| Formula | Symmetry | System | Method | Net magnetic moment [μB per atom] |
|---|---|---|---|---|
| trigonal TiMnTe₄ | P3̄m1, trigonal | at 0.5 GPa | r2SCAN+rVV10 | 0.52 |
| cubic Co₇Al | Fm3̄m, cubic | +1.5% uniaxial strain along [001], other dimensions held | r²SCAN | 1.47 |